Computed values

Zn<sub>26</sub>SnTe<sub>27</sub> (01-11) (space group P3m1) by r2SCAN+rVV10 -> γ<sub>surf</sub> 0.46 J m⁻²
SrY<sub>2</sub>Ga<sub>2</sub>O<sub>7</sub> (space group I4/mmm) by r2SCAN+rVV10 -> calculated density 5.86 g/cm^3, energy relative to competing phases 56 meV per atom, cohesive energy (E<sub>coh</sub>) 6.10 eV atom⁻¹
CdRhO<sub>3</sub> (space group R-3) by r²SCAN -> maximum atomic magnetic moment μ<sub>max</sub> 0.46 μ_B, saturation magnetization 0.19 T, absolute spin polarisation at the Fermi level 61 %, lowest energy among non-FM spin configurations, referenced to FM 5 meV per magnetic atom
MnFeVSb2(PO4)6 (space group P1) by r2SCAN+U -> G-modulus 41 GPa, elastic modulus 99 GPa